DFT results

r2SCAN meta-GGA predicts that SrLi₂Pt (space group Cmcm) has a bulk modulus of 34 GPa. DFT (PBEsol) gives CoRu₂Pd (space group P4/mmm) a bulk modulus of 283 GPa. DFT (PBEsol) gives CaPt₂ZnGe (space group P4/nmm) a bulk modulus of 113 GPa. PET-OMat-S (machine-learned potential) gives MgZn₄SSe₄ (space group I-4m2) (lattice fixed to that of CdZn₄SSe₄) a bulk modulus of 50 GPa.